r2SCAN+rVV10 predicts that hexafluorobutadiene adsorbed on a free monolayer of MoS2 (coverage 0.72 × 10¹⁴ cm⁻², molecular state) has a net charge of the adsorbed species by Bader partitioning of -0.03 e and a change in vacuum level on adsorption of -0.07 eV. HSE06 on r2SCAN+rVV10 geometries gives antipolar orthorhombic (Pbca) ZrO₂ doped with 9.38 cat.% Pb, charge-compensated by oxygen vacancies on 4.69% of the O sites (relaxed lattice parameters and positions (zero stress), one Zr₂₉Pb₃O₆₁ SQS, no configurational averaging) (remark: not checked against measurements) a computed band gap (counting any defect levels) of 3.92 eV.